DFT results

one Ni adatom on the Ti(0001) surface biaxially compressed by 1.5% by DFT (PBEsol) (remark: the program warned about an electronic state) => shortest adatom–Ti bond length at the global-minimum site 2.35 angstrom, vertical adatom height in the most favourable adsorption site, referenced to the clean surface's outermost atom 1.60 angstrom, magnitude of the adatom's Hirshfeld magnetic moment (spin only) at the lowest-energy site 0.01 μB